1. sapphire (Al2O3), Pt substituting for Al: HSE06 distance from the Pt atom to its nearest neighbour, Al (charge -5) 2.26 Å, displacement of the Pt atom from the lattice site (charge -5) 1.15 Å